Simulation summary

Q: What does dielectric-dependent PBE0 give for 4H-SiC with an amorphous Nb₀.₅Zr₀.₅O₁.₆₄N₀.₄₁ overlayer (remark: a learned potential made the glass)?
A: The calculated insulator band gap is 3.75 eV.

Task: estimate the dielectric-dependent PBE0 result for gallium nitride with an amorphous Si₀.₈Sc₀.₂O₁.₉ overlayer (remark: a learned potential made the glass).
Answer: calculated insulator band gap 9.05 eV

Q: What does dielectric-dependent PBE0 give for gallium nitride with an amorphous Si₀.₇Ta₀.₃O₁.₈₄N₀.₂ overlayer (remark: a learned potential made the glass)?
A: The calculated insulator band gap is 6.57 eV.

Task: estimate the dielectric-dependent PBE0 result for 4H-SiC with an amorphous scandium tantalate overlayer (remark: a learned potential made the glass).
Answer: calculated insulator band gap 5.74 eV